First-principles data

Formula, Space group, Case, Method, Remark, Result
ScGeBiTe4, -, "sheet, +1% biaxial strain in its plane", mTASK, doubtful, electron affinity (EA) 4.81 eV
kyanite (Al2SiO5), -, under uniaxial strain of -0.8% in the [100] direction, r2SCAN meta-GGA, -, maximum first-shell O–neighbour separation r_max 1.984 Å; strain averaged over the two transverse directions 0.148 %
PbMgSn3Se2Te3, Amm2, +1% biaxial strain in the (001) plane, r2SCAN meta-GGA, -, avg. in-plane stress (+ = tension) 1.139 GPa
KPrCdSe3, Cmcm, -, MACE-MPA-0 (machine-learned potential), -, shear modulus (VRH average) 11.41 GPa; E_VRH 29.12 GPa; Poisson's ratio (Voigt–Reuss–Hill average) 0.276; polycrystalline longitudinal sound velocity 2.815 km/s; S-wave velocity of the polycrystalline material 1.567 km/s; Debye temperature Θ_D from the average sound velocity 164.5 K